1. Pb3 S6 Sn2 Zn1 (C2/m, No. 12): PBEsol compression modulus 44 GPa
2. CaSn2S3 (P-3m1): r²SCAN+SOC hole eff. mass (directional harmonic avg.) 0.200 m0
3. Cs1 Sc1 Se2 (P$\bar{3}$m1, No. 164): LDA+SOC hole eff. mass (directional harmonic avg.) 0.345 m0
4. rock-salt cadmium sulphide: HSEsol ω$_{max}$(Γ) of the simulation cell 263.5 cm^-1
5. Ca1 La1 Pd1 Zn1 (F$\bar{4}$3m, No. 216), lattice parameters set to CaLaPdAu values: r2SCAN near-Fermi-level density of states (DOS, window half-width ≈ 0.2 eV) 0.688 states/eV per atom, average electron speed at the Fermi level 4.888 10⁵ m/s, isotropically averaged Drude plasma energy 4.610 eV, direction-averaged ρλ 12.68 10⁻¹⁶ Ω m²
6. Al1 N3 Sc1 Y1 (P3m1, No. 156), uniaxial strain ∥ [0001]: +1%: PBEsol (remark: doubtful: the gap is so narrow that the bands may be inverted) hole eff. mass (directional harmonic avg.) 0.423 m0
7. Au1 Bi2 Ga1 (R3m, No. 160): PBEsol compression modulus 46 GPa
8. Ba1 Mo2 O8 Sr1 (Pm, No. 6): LDA (remark: doubtful: it includes the strain energy of another functional's geometry) E$_{form}$ -2.79 eV atom⁻¹
9. NaTaN2 (I-42d): SCAN E$_{form}$ -1.11 eV atom⁻¹
10. chalcopyrite MgSiAs2 (I-42d), -1% biaxial strain in the (110) plane: r2SCAN lowest optical phonon frequency at Γ (imaginary shown as negative) 84.00 cm^-1, Tr(κ$_{L}$)/3 at room temperature 20.56 W/m-K, κ$_{L}$ (⊥ c, 300 K) 20.68 W/m-K, lattice thermal conductivity in the c direction at room temperature 20.34 W/m-K, directionally averaged lattice thermal conductivity at room temperature without isotope scattering 20.81 W/m-K
11. As1 In1 Pt5 (P4/mmm, No. 123): PBEsol resistivity ρ at 300 K 15.0 μΩ·cm
12. Be1 Mg1 Te4 Zn2 (P$\bar{4}$2m, No. 111): r2SCAN E$_{form}$ -0.63 eV atom⁻¹